a-SiO2 (4.1 OH/nm²), reaction [C4H12NSi]* + Ru(cymene)(chd) → [C4H12NSi]Ru(cymene)* + chd (Ru(cymene)(chd) = (1,3-cyclohexadiene)(p-cymene)ruthenium) at a full inhibitor layer of bis(dimethylamino)dimethylsilane (bound by SiMe2(NMe2)2 + H* → SiC4H12N* + C2H7N; 2.1 per nm²), less one molecule per cell,, 1.45 nm² cell, gas at 10 Pa by transition-state theory on r2SCAN+rVV10 (remark: not checked against measurements; from a constrained structure, not a true saddle; one patch of a glass that a learned potential made; other bonds change too; the reference layer relaxed to a lower form; the separated products may be too high; the slab has a lower form; the true top may be higher; with estimated vibrations) -> log10(net TOF / s⁻¹) at 150 °C, without competing reactions -25.4, log10(net TOF / s⁻¹) at 250 °C, without competing reactions -21.2, log10(net TOF / s⁻¹) at 350 °C, without competing reactions -18.3